Calculated properties

Calculations on the O-site F dopant in amorphous InGaZnO (In/Ga/Zn = 2/1/1) (at an O site with original bond lengths of 1.86 and 1.90 Å (Ga–O) and 2.05 Å (In–O), E_F at the CBM, relative to ½F2 and ½O2) with hybrid DFT (HSE06) (remark: a learned potential made the glass; not checked against measurements; one site in one model; includes a lasting rearrangement of the glass) yield a formation energy (charge -1) of -0.50 eV.
With LDA on r2SCAN+rVV10 geometries, we obtain for a freestanding HfO2 membrane with (100) faces and 6 cation layers, derived from the tetragonal P42/nmc polymorph (orientation given in the axes of a 3.6 × 3.6 × 5.2 Å cell, both faces clean) (remark: not checked against measurements) an energy of the crystal that it was cut from relative to the bulk monoclinic (P21/c) phase of 114.6 meV per cation.